DFT results

DFT (LDA) predicts that the (111) facet of AuCu3-type YTl₃ (film 5.4 angstroms in thickness) (remark: doubtful: it includes the strain energy of another functional's geometry) has a surface energy of 0.80 J/m2. DFT-r2SCAN predicts that a Pt substitutional on Pd (PtPd) in Ir₂PdZn₄ [I4/mmm] (1-in-4 replacement) has a density of states within about 0.4 eV of the Fermi level of 0.222 states/eV per atom. DFT-PBEsol gives the (100) facet of CoAu₃Cu₂Sn₆ [C2/m] (film 6.5 angstroms in thickness) a surface energy of 0.98 J/m2. DFT-PBEsol predicts that the (010) facet of KCl₂ [C2/m] (film 10.8 angstroms in thickness) has a surface energy of 0.31 J/m2. r2SCAN+SOC gives the (100) facet of Y₂HfGa₂ [P4/mbm] (film 7.3 angstroms in thickness) a density of states within about 0.2 eV of the Fermi level of 0.944 states/eV per atom. DFT-r2SCAN predicts that the (010) surface of AgCu6 [Immm] (7.0 Å film) has a work function of 4.33 eV. BEEF-vdW gives Bi₃Sb₂Te₂ [C2/m] a density of states within about 0.2 eV of the Fermi level of 0.308 states/eV per atom. DFT-PBEsol predicts that a neutral Ni vacancy (VNi) (site 3 of 4) in Mn₂Ni₉Sb [P4/mmm] (calculated in a cell of 48 atoms) has a mean outward shift of the defect site's first shell of neighbours of -0.024 Å and a largest shift of a host atom of 0.041 Å. DFT-r2SCAN predicts that a 2D slab of PtNb₂Te₆ [C2/m] (2 layers thick) has a calculated band gap of 0.00 eV. DFT-r2SCAN gives the (110) facet of ZrTiPdIn [P4mm] (film 10.6 angstroms in thickness) a mean distance to the nearest neighbour of 2.759 Å, a distance between the film's outermost nuclei of 9.031 Å and a shortest distance between two atoms of 2.576 Å. DFT-PBEsol predicts that a neutral Fe-on-Zr antisite in ZrFe4P2 [P42/mnm] (28-atom cell) has a density of states within about 0.4 eV of the Fermi level of 1.037 states/eV per atom, a spin polarisation near the Fermi level of -6.39 %, a net spin moment of the cell of 12.69 μB and a largest spin moment on one atom of 2.694 μB. HISS gives BaAu₂SnS₄ [I222] a calculated smallest direct gap of 2.571 eV and a hole mass (harmonic mean over directions) of 0.577 m_e.